Simulation summary

[DFT-PBEsol] LuZnPO [R-3m], constrained to the LaZnPO lattice (remark: without LO-TO splitting): highest phonon wavenumber at q = 0 (without LO–TO splitting) = 445 1/cm
[CHGNet 0.3.0 (machine-learned potential)] Rb2VCl3F [Immm], +0.8% uniaxial strain along [001] (remark: not the ground state; without LO-TO splitting): highest phonon wavenumber at q = 0 (without LO–TO splitting) = 317 1/cm
[DFT-PBEsol] Mg2ZrRh4Ge [P4/mmm] (remark: without LO-TO splitting): highest phonon wavenumber at q = 0 (without LO–TO splitting) = 350 1/cm
[DFT-r2SCAN] IrIn2 [C2/m], ε_biax = +4.5% in the (001) plane (remark: without LO-TO splitting): highest phonon wavenumber at q = 0 (without LO–TO splitting) = 168 1/cm